First-principles data

- rock-salt TiC, Ru_{Ti}, substitution level 1/16: HSE substitutional energy 3.79 eV